Calculated properties

1. trigonal Hf3Ti2Se9Te (P3m1), neutral Ti vacancy (VTi) (next to 6 Se), 45-atom simulation cell: r²SCAN+D3(BJ) average outward displacement of the defect's nearest neighbors -0.173 Å, displacement d_max of the most displaced host atom 0.665 Å